Computed values

CaAl2S4 [Fddd] | r²SCAN | position of the strongest infrared absorption line: 458 cm^-1 | integrated intensity of the strongest infrared band: 780 km/mol per formula unit | total IR intensity per unit volume: 21.37 km/mol per Å³ | IR intensity ratio I<sub>max</sub>/ΣI: 24 % | maximum phonon frequency ω<sub>max</sub> at the Gamma point (no NAC): 530 cm^-1